Computed values

tetragonal Sc2S in P4/nmm by r2SCAN+rVV10 → ΔH_f -1.42 eV/atom
In2AsP in P-4m2, interstitial Ne by r2SCAN+rVV10 → E_b of one added Ne atom -1.02 eV, volume occupied by a single inserted Ne atom 8.8 Å^3, change in total magnetization of the cell upon insertion of one Ne atom 0.00 μB